Computed values

When a free-standing (0001) slab, 2.35 nm thick, of elemental ruthenium (Ru) [#194] (11-atomic-layer film with current flowing along [11-20] at 300 K) is calculated with PBEsol + non-self-consistent spin-orbit coupling on rescaled r2SCAN geometries (remark: not checked against measurements), the width-normalized ballistic conductance is 45.7 G₀/nm, the ballistic conductance per unit area is 1.52 ×10¹⁵ S/m², the bulk-normalized ballistic conductance per area is 1.04 and the electrical conductivity normalized to the bulk value for the same constant relaxation time is 0.928.
We ran RPBE on rescaled r2SCAN geometries on a free-standing (111) slab, 0.61 nm thick, of cobalt disilicide (CoSi2) [#225] (6-atomic-layer slab, both surfaces Si-terminated, unrelaxed spacing of 0.77 Å to the subsurface Co layer, ordered O adlayer (8.2 atoms/nm²) on the top surface, T = 300 K, transport along [1-21]) (remark: not checked against measurements) and found that its width-normalized ballistic conductance is 6.88 G₀/nm, its ballistic conductance per unit area is 0.858 ×10¹⁵ S/m², its bulk-normalized ballistic conductance per area is 1.08, its electrical conductivity normalized to the bulk value for the same constant relaxation time is 0.673 and its ballistic conductance ratio G/G_clean (same crystallographic direction) is 0.851.
When a free-standing 0.8 nm thick (0001) film of MoP [P-6m2] (5 atomic layers, both faces Mo-terminated, with 5.5 F atoms/nm² adsorbed in an ordered layer on the top face, 300 K, current along [1-100]) is calculated with PBEsol on rescaled r2SCAN geometries (remark: not checked against measurements), the ballistic conductance per unit width for a Fermi level shift of -0.2 eV is 8.77 G₀/nm, the ballistic conductance per unit width for a Fermi level shift of -0.1 eV is 7.58 G₀/nm, the ballistic conductance per unit width for a Fermi level shift of +0.1 eV is 6.52 G₀/nm and the ballistic conductance per unit width for a Fermi level shift of +0.2 eV is 5.97 G₀/nm.
We ran PBEsol on rescaled r2SCAN geometries on a free-standing (110) slab, 2.95 nm thick, of ruthenium monoaluminide (RuAl) [#221] (14 atomic layers thick, top surface covered by an ordered nitrogen overlayer at 7.9 atoms nm⁻², T = 300 K, current ∥ [1-10]) (remark: not checked against measurements; functionals differ widely on its moments) and found that its width-normalized ballistic conductance is 29.4 G₀/nm, its ballistic conductance per unit area is 0.774 ×10¹⁵ S/m², its bulk-normalized ballistic conductance per area is 0.565, its electrical conductivity normalized to the bulk value for the same constant relaxation time is 0.404 and its ballistic conductance ratio G/G_clean (same crystallographic direction) is 0.833.
When a free-standing (001) slab, 1.02 nm thick, of titanium monoaluminide (TiAl) [#123] (indices of the four-atom cell, 5 atomic layers, both faces Al-terminated, 300 K, current along [1-10]) is calculated with DFT-r2SCAN (remark: not checked against measurements), the ballistic conductance per unit width for a Fermi level shift of -0.2 eV is 10.3 G₀/nm, the ballistic conductance per unit width for a Fermi level shift of -0.1 eV is 10.3 G₀/nm, the ballistic conductance per unit width for a Fermi level shift of +0.1 eV is 6.37 G₀/nm and the ballistic conductance per unit width for a Fermi level shift of +0.2 eV is 4.81 G₀/nm.
When a free-standing 0.73 nm thick (111) film of CoAl [Pm-3m] (9 atomic layers, both faces Al-terminated, 300 K, current along [10-1]) is calculated with r2SCAN on rescaled PBEsol geometries (remark: not checked against measurements), the width-normalized ballistic conductance is 6.88 G₀/nm, the ballistic conductance per unit area is 0.727 ×10¹⁵ S/m², the bulk-normalized ballistic conductance per area is 1.92 and the electrical conductivity normalized to the bulk value for the same constant relaxation time is 1.50.
We ran PBEsol on rescaled r2SCAN geometries on a free-standing 1.37 nm thick (111) film of Mo [Im-3m] (15 atomic layers, 300 K, current along [10-1]) (remark: not checked against measurements) and found that its width-normalized ballistic conductance is 9.24 G₀/nm, its ballistic conductance per unit area is 0.528 ×10¹⁵ S/m², its bulk-normalized ballistic conductance per area is 0.428 and its electrical conductivity normalized to the bulk value for the same constant relaxation time is 0.144.
We ran RPBE on rescaled r2SCAN geometries on a free-standing (110) slab, 1.71 nm thick, of nickel disilicide (NiSi2) [#225] (9-atomic-layer film with current flowing along [1-10] at 300 K) (remark: not checked against measurements) and found that its width-normalized ballistic conductance is 10.4 G₀/nm, its ballistic conductance per unit area is 0.464 ×10¹⁵ S/m², its bulk-normalized ballistic conductance per area is 0.779 and its electrical conductivity normalized to the bulk value for the same constant relaxation time is 0.603.
We ran PBEsol on rescaled r2SCAN geometries on a free-standing (111) slab, 3.06 nm thick, of nickel monoaluminide (NiAl) [#221] (37 atomic layers thick, Al-terminated top and bottom, current in the [1-21] direction at 300 K) (remark: not checked against measurements) and found that its width-normalized ballistic conductance is 28.3 G₀/nm, its ballistic conductance per unit area is 0.717 ×10¹⁵ S/m², its bulk-normalized ballistic conductance per area is 0.683 and its electrical conductivity normalized to the bulk value for the same constant relaxation time is 0.598.
When a free-standing (110) slab, 0.23 nm thick, of elemental tantalum (Ta) [#229] (1 atom thick, at 300 K, current in the [001] direction) is calculated with RPBE on rescaled r2SCAN geometries (remark: not checked against measurements), the ballistic conductance per unit width for a Fermi level shift of -0.2 eV is 8.34 G₀/nm, the ballistic conductance per unit width for a Fermi level shift of -0.1 eV is 8.10 G₀/nm, the ballistic conductance per unit width for a Fermi level shift of +0.1 eV is 8.06 G₀/nm and the ballistic conductance per unit width for a Fermi level shift of +0.2 eV is 7.97 G₀/nm.
We ran DFT-r2SCAN on a free-standing 0.22 nm thick (111) film of Ir [Fm-3m] (1 atomic layer, 300 K, current along [1-21]) (remark: not checked against measurements; the relaxation wasn't fully converged; magnetic here, unlike the bulk, perhaps spuriously) and found that its ballistic conductance per unit width for a Fermi level shift of -0.2 eV is 8.58 G₀/nm, its ballistic conductance per unit width for a Fermi level shift of -0.1 eV is 8.66 G₀/nm, its ballistic conductance per unit width for a Fermi level shift of +0.1 eV is 8.81 G₀/nm and its ballistic conductance per unit width for a Fermi level shift of +0.2 eV is 8.71 G₀/nm.
We ran DFT-r2SCAN on a free-standing 0.72 nm thick (110) film of Al3Sc [Pm-3m] (5 atomic layers, both faces Al-terminated, with 4.2 O atoms/nm² adsorbed in an ordered layer on the top face, 300 K, current along [001]) (remark: not checked against measurements) and found that its ballistic conductance per unit width for a Fermi level shift of -0.2 eV is 3.88 G₀/nm, its ballistic conductance per unit width for a Fermi level shift of -0.1 eV is 3.17 G₀/nm, its ballistic conductance per unit width for a Fermi level shift of +0.1 eV is 3.77 G₀/nm and its ballistic conductance per unit width for a Fermi level shift of +0.2 eV is 4.00 G₀/nm.
We ran PBEsol + non-self-consistent spin-orbit coupling on rescaled r2SCAN geometries on a free-standing (100) slab, 0.43 nm thick, of Mo3Al [#223] (3-atomic-layer film at 300 K, mixed Al–Mo termination at each surface, current flow along the less conducting <100> direction in the film plane) (remark: not checked against measurements; functionals differ widely on its moments) and found that its ballistic conductance per unit width for a Fermi level shift of -0.2 eV is 5.68 G₀/nm, its ballistic conductance per unit width for a Fermi level shift of -0.1 eV is 4.58 G₀/nm, its ballistic conductance per unit width for a Fermi level shift of +0.1 eV is 4.91 G₀/nm and its ballistic conductance per unit width for a Fermi level shift of +0.2 eV is 4.01 G₀/nm.
We ran PBEsol on rescaled r2SCAN geometries on a free-standing (110) slab, 1.8 nm thick, of titanium(III) nitride (TiN) [#225] (12-atomic-layer film with current flowing along [1-10] at 300 K) (remark: not checked against measurements; functionals differ widely on its moments) and found that its ballistic conductance per unit width for a Fermi level shift of -0.2 eV is 16.8 G₀/nm, its ballistic conductance per unit width for a Fermi level shift of -0.1 eV is 17.0 G₀/nm, its ballistic conductance per unit width for a Fermi level shift of +0.1 eV is 19.6 G₀/nm and its ballistic conductance per unit width for a Fermi level shift of +0.2 eV is 20.3 G₀/nm.
We ran PBEsol on rescaled r2SCAN geometries on a free-standing (110) slab, 5.06 nm thick, of copper (Cu) [#225] (40-atomic-layer film with current flowing along [1-10] at 300 K) (remark: not checked against measurements) and found that its ballistic conductance per unit width for a Fermi level shift of -0.2 eV is 74.6 G₀/nm, its ballistic conductance per unit width for a Fermi level shift of -0.1 eV is 75.2 G₀/nm, its ballistic conductance per unit width for a Fermi level shift of +0.1 eV is 75.2 G₀/nm and its ballistic conductance per unit width for a Fermi level shift of +0.2 eV is 75.8 G₀/nm.
When a free-standing (001) slab, 0.64 nm thick, of titanium disilicide (TiSi2) [#70] (lattice parameters ordered a < b < c, thickness 3 atomic layers, top face covered with an ordered layer of adsorbed fluorine at 5.1 atoms/nm², [100] transport at 300 K) is calculated with DFT-r2SCAN (remark: not checked against measurements; magnetic here, unlike the bulk, perhaps spuriously; functionals differ widely on its moments), the width-normalized ballistic conductance is 3.42 G₀/nm, the ballistic conductance per unit area is 0.415 ×10¹⁵ S/m², the bulk-normalized ballistic conductance per area is 0.619, the electrical conductivity normalized to the bulk value for the same constant relaxation time is 0.326, the percentage of ballistic conductance carried by majority-spin electrons is 52 % and the ballistic conductance ratio G/G_clean (same crystallographic direction) is 0.674.
We ran PBEsol on rescaled r2SCAN geometries on a free-standing 1.1 nm thick (111) film of Rh [Fm-3m] (5 atomic layers, with 8 N atoms/nm² adsorbed in an ordered layer on the top face, 300 K, current along [10-1]) (remark: not checked against measurements; functionals differ widely on its moments) and found that its width-normalized ballistic conductance is 22.1 G₀/nm, its ballistic conductance per unit area is 1.57 ×10¹⁵ S/m², its bulk-normalized ballistic conductance per area is 0.673, its electrical conductivity normalized to the bulk value for the same constant relaxation time is 0.426 and its ballistic conductance ratio G/G_clean (same crystallographic direction) is 0.820.
We ran PBEsol on rescaled r2SCAN geometries on a free-standing (100) slab, 0.48 nm thick, of wolfram (W) [#229] (3-atomic-layer film with current flowing along [011] at 300 K) (remark: not checked against measurements; functionals differ widely on its moments) and found that its ballistic conductance per unit width for a Fermi level shift of -0.2 eV is 10.2 G₀/nm, its ballistic conductance per unit width for a Fermi level shift of -0.1 eV is 11.9 G₀/nm, its ballistic conductance per unit width for a Fermi level shift of +0.1 eV is 13.2 G₀/nm and its ballistic conductance per unit width for a Fermi level shift of +0.2 eV is 13.2 G₀/nm.
When a free-standing 0.42 nm thick (0001) film of VSi2 [P6222] (2 atomic layers, 300 K, current along [11-20]) is calculated with PBEsol on rescaled r2SCAN geometries (remark: not checked against measurements), the width-normalized ballistic conductance is 2.50 G₀/nm, the ballistic conductance per unit area is 0.460 ×10¹⁵ S/m², the bulk-normalized ballistic conductance per area is 1.07, the electrical conductivity normalized to the bulk value for the same constant relaxation time is 1.76 and the max(Gup, G_down)/G_total in the ballistic limit is 50 %.
We ran RPBE on rescaled r2SCAN geometries on a free-standing 0.17 nm thick (010) film of NiSi [Pnma] (1 atomic layer, 300 K, current along [001]) (remark: not checked against measurements; as cut, the layer is separate chains rather than a bonded sheet; partly reconstructed from the ideal cut) and found that its width-normalized ballistic conductance is 1.79 G₀/nm, its ballistic conductance per unit area is 0.820 ×10¹⁵ S/m², its bulk-normalized ballistic conductance per area is 1.67 and its electrical conductivity normalized to the bulk value for the same constant relaxation time is 0.965.
When a free-standing (111) slab, 0.71 nm thick, of metallic silver (Ag) [#225] (3-atomic-layer film with current flowing along [1-21] at 300 K) is calculated with PBEsol + non-self-consistent spin-orbit coupling on rescaled r2SCAN geometries (remark: not checked against measurements), the ballistic conductance per unit width for a Fermi level shift of -0.2 eV is 8.08 G₀/nm, the ballistic conductance per unit width for a Fermi level shift of -0.1 eV is 8.22 G₀/nm, the ballistic conductance per unit width for a Fermi level shift of +0.1 eV is 8.60 G₀/nm and the ballistic conductance per unit width for a Fermi level shift of +0.2 eV is 8.51 G₀/nm.
We ran RPBE on rescaled PBEsol geometries on a free-standing 2.2 nm thick (111) film of Co [Fm-3m] (11 atomic layers, 300 K, current along [10-1]) (remark: not checked against measurements) and found that its ballistic conductance per unit width for a Fermi level shift of -0.2 eV is 34.2 G₀/nm, its ballistic conductance per unit width for a Fermi level shift of -0.1 eV is 34.4 G₀/nm, its ballistic conductance per unit width for a Fermi level shift of +0.1 eV is 37.4 G₀/nm and its ballistic conductance per unit width for a Fermi level shift of +0.2 eV is 39.1 G₀/nm.
We ran RPBE on rescaled r2SCAN geometries on a free-standing (001) slab, 0.59 nm thick, of niobium monoarsenide (NbAs) [#109] (thickness: 4 atomic layers, termination: asymmetric (Nb on top), top-side adsorbate: ordered Cl at 8.3 atoms/nm², temperature: 300 K, transport axis: in-plane <100> with the higher conductance) (remark: not checked against measurements) and found that its width-normalized ballistic conductance is 5.13 G₀/nm, its ballistic conductance per unit area is 0.670 ×10¹⁵ S/m², its bulk-normalized ballistic conductance per area is 12.5, its electrical conductivity normalized to the bulk value for the same constant relaxation time is 9.22 and its ballistic conductance ratio G/G_clean (same crystallographic direction) is 1.86.
We ran DFT-r2SCAN on a free-standing (11-20) slab, 1.17 nm thick, of tungsten monocarbide (WC) [#187] (8-atomic-layer film with current flowing along [1-100] at 300 K) (remark: not checked against measurements; magnetic here, unlike the bulk, perhaps spuriously; functionals differ widely on its moments) and found that its ballistic conductance per unit width for a Fermi level shift of -0.2 eV is 4.83 G₀/nm, its ballistic conductance per unit width for a Fermi level shift of -0.1 eV is 4.48 G₀/nm, its ballistic conductance per unit width for a Fermi level shift of +0.1 eV is 4.74 G₀/nm and its ballistic conductance per unit width for a Fermi level shift of +0.2 eV is 5.54 G₀/nm.